Within PBEsol, a (0 0 1)-oriented Al₄Co₃ surface (#12) (4.5 Å film) is found to have an avg. NN distance r_NN of 2.356 angstrom, a slab thickness d between the centres of the outermost atoms of 2.941 angstrom and a closest atom–atom distance of 2.351 angstrom.
a (1 1 0)-oriented ordered Cs₀.₅Rb₀.₅Cl surface (#123) (13.5 Å film) was studied in PBEsol, where its avg. NN distance r_NN equals 3.301 angstrom, its slab thickness d between the centres of the outermost atoms equals 10.32 angstrom and its closest atom–atom distance equals 3.233 angstrom.
A freestanding sheet of 3R-TaS₂ (#160) (1 layer) was studied in PBE+D3(BJ), where its avg. NN distance r_NN equals 2.474 angstrom, its vertical height h between the lowest and highest atoms equals 3.139 angstrom and its unit-cell parameter a equals 3.312 angstrom.
Within PBEsol, a (112̄0)-oriented ordered Hg₀.₅Cd₀.₅S₀.₅Te₀.₅ surface (#156) (8.7 Å film) is found to have an avg. NN distance r_NN of 2.563 angstrom, a slab thickness d between the centres of the outermost atoms of 7.549 angstrom and a closest atom–atom distance of 2.464 angstrom.